DFT results

r2SCAN predicts that Cd4Ti8N7 (R-3m, rhombohedral) has an elongation of the crystal's equilibrium form of 1, a degree of flatness of the equilibrium particle shape of 3.62, a relative area of the most exposed facet family in the Wulff construction of 65 %, a weighted surface energy of the Wulff shape of 0.76 J m⁻², a formation energy at a particle size of 5 nm of -1.354 eV atom⁻¹ and a degree of sphericity of the equilibrium crystal habit of 0.67.

r2SCAN gives CsTb7Ni4Cu12Si14Sb2 (P4mm, tetragonal) an elongation of the crystal's equilibrium form of 1, a degree of flatness of the equilibrium particle shape of 5, a relative area of the most exposed facet family in the Wulff construction of 73 %, a weighted surface energy of the Wulff shape of 0.61 J m⁻², a formation energy at a particle size of 5 nm of -0.526 eV atom⁻¹ and a degree of sphericity of the equilibrium crystal habit of 0.62.